According to r2SCAN+rVV10, the ordered In$_{0.5}$Al$_{0.5}$Se(110) surface (I4/mcm) has a work function φ of 4.63 eV. At the r²SCAN level, the neutral Vac$_\text{Ga}$ defect in ScRuGa$_{3}$ (Pm$\bar{3}$m) shows a change in total cell magnetization due to one vacancy of 0.00 μ_B. At the r²SCAN level, the ZrPdGa$_{2}$(013) surface (Pnma) shows a surface formation energy of 1.71 J/m^2. According to r²SCAN, the (10-1) surface of MgSc5N6 (C2/m) (remark: on (10−1), next to N and Sc) has a r2SCAN activation energy for dissociation of adsorbed H$_{2}$ of 0.57 eV, a r2SCAN H$_{2}$(g) dissociative chemisorption barrier of 0.499 eV and a transition-state (TS) energy for H$_{2}$ splitting at the r2SCAN level of 0.50 eV. At the r²SCAN level, Y$_{6}$Ir$_{2}$O (C2/m) shows a magnetization M of 0.00 μB/atom. According to r²SCAN, In$_{2}$SnO$_{5}$ (Cmcm) has a volume per atom of 14.1 Å³ per atom. At the an optimally tuned hybrid with spin-orbit coupling level, defect chalcopyrite zinc thiogallate shows a calculated band gap E$_{g}$ of 4.04 eV. According to r²SCAN, chalcopyrite In$_{0.5}$Al$_{0.5}$As has a ρ of 4.76 g/cc, an energy above the convex hull of competing phases of 2 meV per atom and a cohesive energy of 3.44 eV/atom. According to r2SCAN+rVV10, the (001) surface of Ca4Bi2O (I4/mmm) has an IP of 3.75 eV. According to r2SCAN+U, the (71-2) surface plane of TaNiLaSrO6 (Cm) has a surface formation energy of 1.29 J/m^2. At the r²SCAN level, Pr2MoC2 (P42/mnm) shows a ρ of 7.42 g/cc, an energy above the convex hull of competing phases of -3 meV per atom and a DOS at the Fermi level of 0.46 per eV per atom. According to r2SCANh, Lu$_{6}$In$_{5}$AlO$_{18}$ (Cm) has a volume per atom of 13.0 Å³ per atom. According to r²SCAN, MgPdZn (Cmcm) has a rigidity modulus of 31 GPa and an elastic modulus (E) of 84 GPa. According to the study of a defect (r2SCAN, against HSE06's band edges), Cu on Zn's site in MgZn7O8 (P3m1) has a defect formation energy at mid-gap under the most favorable growth conditions of 0.86 eV. At the r2SCAN+rVV10 level, In$_{2}$AlP$_{3}$ (I$\bar{4}$m2) shows a volume per atom of 23.6 Å³ per atom. According to RPBE, the LaCu$_{2}$Ge$_{2}$(103) surface (I4/mmm) has a RPBE molecular adsorption energy of N$_{2}$ of -0.13 eV. At the r²SCAN level, In2SbAs (P-4m2) shows a magnetization M of 0.00 μB/atom. According to r2SCAN+U, FePO4·H2O (C2/c) has a magnetization M of 0.00 μB/atom. At the r²SCAN level, CdAlBiTe (R3m) shows a rigidity modulus of 20 GPa and an elastic modulus (E) of 51 GPa. At the r²SCAN level, Ba$_{4}$Ir$_{3}$O$_{10}$ (P2$_{1}$/c) (remark: the magnetic order is undecided) shows a site magnetic moment (max.) of 0.20 μ_B, a magnetization of 0.05 T, a modulus of the electron spin polarization P(E$_{F}$) of 94 % and an energetic preference for ferromagnetism over the lowest-lying alternative ordering of -1 meV per magnetic atom. According to r2SCAN+rVV10, MgCd2Se3 (Cmc21) has a calculated band gap E$_{g}$ of 1.81 eV. According to GGA-PBEsol, the cubic Laves phase YIr$_{2}$(210) surface has a surface formation energy of 2.36 J/m^2. At the r2SCAN+rVV10 level, the Ni$_\text{i}$ defect in ordered In$_{0.75}$Ga$_{0.25}$Bi (P$\bar{4}$3m) (remark: for that concentration alone, with the framework broken) shows a binding energy of a single interstitial Ni atom of -0.78 eV. According to r²SCAN, MnRuSn$_{4}$ (I422) has a ρ of 8.73 g/cc, a cohesive energy of 3.80 eV/atom and a DOS at the Fermi level of 0.42 per eV per atom.